Simulation summary

[r²SCAN with spin–orbit coupling] ZrMg₆O₈ (space group No. 225), holes: peak relaxation-time-normalized power factor at room temperature = 37 ×10¹⁰ W/(m K² s), peak relaxation-time-normalized power factor at 600 K = 49 ×10¹⁰ W/(m K² s), peak relaxation-time-normalized power factor at 900 K = 50 ×10¹⁰ W/(m K² s)
[HSE06 with spin–orbit coupling] Ge₂OF₂ (space group No. 12), mobile electrons: peak relaxation-time-normalized power factor at room temperature = 14 ×10¹⁰ W/(m K² s), peak relaxation-time-normalized power factor at 600 K = 39 ×10¹⁰ W/(m K² s), peak relaxation-time-normalized power factor at 900 K = 55 ×10¹⁰ W/(m K² s)
[r²SCAN with spin–orbit coupling] Ag₂GeTe₂Se (space group No. 36), holes (remark: The undoped crystal's own electrons and holes change the coefficient by 10 μV/K or more up to 10¹⁸ per cm³ at 300 K, up to 10¹⁹ at 600 K and up to 10²⁰ at 900 K, and the second set's often at heavier doping and lower temperature too. Those values, of which some even have their sign reversed, hang on the gap, and on giving electrons and holes the same relaxation time. r2SCAN usually makes a gap too narrow. HSE06 gives these bands a gap of 0.53 eV): peak relaxation-time-normalized power factor at room temperature = 9.6 ×10¹⁰ W/(m K² s), peak relaxation-time-normalized power factor at 600 K = 20 ×10¹⁰ W/(m K² s), peak relaxation-time-normalized power factor at 900 K = 26 ×10¹⁰ W/(m K² s)
[r²SCAN with spin–orbit coupling] orthorhombic CaHfO3 (space group Pnma), electrons: peak relaxation-time-normalized power factor at room temperature = 9.0 ×10¹⁰ W/(m K² s), peak relaxation-time-normalized power factor at 600 K = 32 ×10¹⁰ W/(m K² s), peak relaxation-time-normalized power factor at 900 K = 56 ×10¹⁰ W/(m K² s)
[r²SCAN with spin–orbit coupling] BaBi6O4(PO4)4 (space group P-1), electrons: peak relaxation-time-normalized power factor at room temperature = 9.9 ×10¹⁰ W/(m K² s), peak relaxation-time-normalized power factor at 600 K = 11 ×10¹⁰ W/(m K² s), peak relaxation-time-normalized power factor at 900 K = 10 ×10¹⁰ W/(m K² s)
[r²SCAN with spin–orbit coupling] PZO (space group No. 55), holes: peak relaxation-time-normalized power factor at room temperature = 11 ×10¹⁰ W/(m K² s), peak relaxation-time-normalized power factor at 600 K = 22 ×10¹⁰ W/(m K² s), peak relaxation-time-normalized power factor at 900 K = 28 ×10¹⁰ W/(m K² s)
[r²SCAN with spin–orbit coupling] wurtzite-stannite SnHgAg₂Se₄, mobile electrons (remark: The undoped crystal's own electrons and holes change the coefficient by 10 μV/K or more up to 10¹⁸ per cm³ at 300 K, up to 10¹⁹ at 600 K and up to 10¹⁹ at 900 K, and the second set's often at heavier doping and lower temperature too. Those values hang on the gap, and on giving electrons and holes the same relaxation time. r2SCAN usually makes a gap too narrow. HSE06 gives these bands a gap of 0.41 eV): peak relaxation-time-normalized power factor at room temperature = 0.65 ×10¹⁰ W/(m K² s), peak relaxation-time-normalized power factor at 600 K = 2.1 ×10¹⁰ W/(m K² s), peak relaxation-time-normalized power factor at 900 K = 4.5 ×10¹⁰ W/(m K² s)
[r²SCAN with spin–orbit coupling] La2Ag2O2TeSe (space group P4mm), holes: peak relaxation-time-normalized power factor at room temperature = 5.2 ×10¹⁰ W/(m K² s), peak relaxation-time-normalized power factor at 600 K = 20 ×10¹⁰ W/(m K² s), peak relaxation-time-normalized power factor at 900 K = 36 ×10¹⁰ W/(m K² s)